DFT results

compound & case & theory & remark & excess stress per face along the cell's 7.13 Å edge (positive if tensile) [N/m] & excess stress per face perpendicular to the cell's 7.13 Å edge (positive if tensile) [N/m] & magnitude of the shear excess stress per face along the cell's 7.13 Å edge [N/m] \\
\hline
freestanding (111)-oriented film of R3-phase HfO₂ (5 cation layers thick) & a × b × c = 5.1 × 5.1 × 5.1 Å for indexing, each face covered with 4 H₂O per 44 Å² surface cell, faces identified by the polarization of the as-cut slab & r²SCAN+rVV10 & not checked against measurements; the film left that phase as it relaxed, and what it became depends on the search & -2.12 & -1.24 & 5.23 \\